| compound | symmetry | case | method | result |
|---|---|---|---|---|
| α-VO(TeO₃) | - | at 600 K | r2SCAN+U | κ_L along a 4.1 W/(m K); lattice thermal conductivity along the b axis 3.4 W/(m K); lattice thermal conductivity κ_l in the c direction 4.0 W/(m K) |
| Li2BeF4 | R-3 | at 600 K | r²SCAN | phonon thermal conductivity 2.1 W/(m K); isotopically pure lattice thermal conductivity 2.1 W/(m K); phonon thermal conductivity for a grain size of 100 nm 1.9 W/(m K); phonon thermal diffusivity D_ph 0.58 mm²/s; volumetric heat capacity at constant volume 3.52 MJ/(m³ K); anharmonic phonon linewidth as a percentage of phonon frequency (weighted by heat capacity) 6.1 |
| TlMnF₄ | No. 15 | at 300 K | r2SCAN+U | κ_L along a 0.70 W/(m K); lattice thermal conductivity along the b axis 0.94 W/(m K); lattice thermal conductivity κ_l in the c direction 1.0 W/(m K) |
| Ag₂SnGeS₄ | No. 31 | at 300 K | r²SCAN | κ_L along a 0.88 W/(m K); lattice thermal conductivity along the b axis 0.63 W/(m K); lattice thermal conductivity κ_l in the c direction 0.89 W/(m K) |
| ZnMoN₂ | No. 186 | at 600 K | r²SCAN | phonon thermal conductivity 9.7 W/(m K); isotopically pure lattice thermal conductivity 10 W/(m K); phonon thermal conductivity for a grain size of 100 nm 8.0 W/(m K); phonon thermal diffusivity D_ph 2.7 mm²/s; volumetric heat capacity at constant volume 3.59 MJ/(m³ K); anharmonic phonon linewidth as a percentage of phonon frequency (weighted by heat capacity) 2.7 |
| SrLaAgS₃ | No. 11 | at 300 K | r2SCAN+rVV10 | κ_L along a 1.1 W/(m K); lattice thermal conductivity along the b axis 1.4 W/(m K); lattice thermal conductivity κ_l in the c direction 1.1 W/(m K) |
| Ga₄TiO₈ | No. 12 | at 300 K | r²SCAN | phonon thermal conductivity 9.6 W/(m K); isotopically pure lattice thermal conductivity 9.7 W/(m K); phonon thermal conductivity for a grain size of 100 nm 6.8 W/(m K); phonon thermal diffusivity D_ph 3.5 mm²/s; volumetric heat capacity at constant volume 2.72 MJ/(m³ K); anharmonic phonon linewidth as a percentage of phonon frequency (weighted by heat capacity) 2.3 |
| SrCaGa₄O₈ | No. 44 | at 300 K | r²SCAN | phonon thermal conductivity 1.6 W/(m K); isotopically pure lattice thermal conductivity 1.6 W/(m K); phonon thermal conductivity for a grain size of 100 nm 1.5 W/(m K); phonon thermal diffusivity D_ph 0.69 mm²/s; volumetric heat capacity at constant volume 2.36 MJ/(m³ K); anharmonic phonon linewidth as a percentage of phonon frequency (weighted by heat capacity) 5.5 |
| SrMgAsF | No. 129 | at 600 K | r²SCAN | κ_L along a 3.2 W/(m K); lattice thermal conductivity along the b axis 3.2 W/(m K); lattice thermal conductivity κ_l in the c direction 1.4 W/(m K) |
| AgAlSiSe₄ | No. 82 | at 300 K | r2SCAN+rVV10 | κ_L along a 2.2 W/(m K); lattice thermal conductivity along the b axis 2.2 W/(m K); lattice thermal conductivity κ_l in the c direction 2.1 W/(m K) |
| Na₂BaMg(PO₄)₂ | No. 147 | at 300 K | r²SCAN | phonon thermal conductivity 1.9 W/(m K); isotopically pure lattice thermal conductivity 2.0 W/(m K); phonon thermal conductivity for a grain size of 100 nm 1.7 W/(m K); phonon thermal diffusivity D_ph 0.80 mm²/s; volumetric heat capacity at constant volume 2.43 MJ/(m³ K); anharmonic phonon linewidth as a percentage of phonon frequency (weighted by heat capacity) 3.7 |
| FeAl₂Se₃S | No. 1 | at 600 K | r²SCAN | phonon thermal conductivity 3.3 W/(m K); isotopically pure lattice thermal conductivity 3.4 W/(m K); phonon thermal conductivity for a grain size of 100 nm 2.2 W/(m K); phonon thermal diffusivity D_ph 2.0 mm²/s; volumetric heat capacity at constant volume 1.70 MJ/(m³ K); anharmonic phonon linewidth as a percentage of phonon frequency (weighted by heat capacity) 2.4 |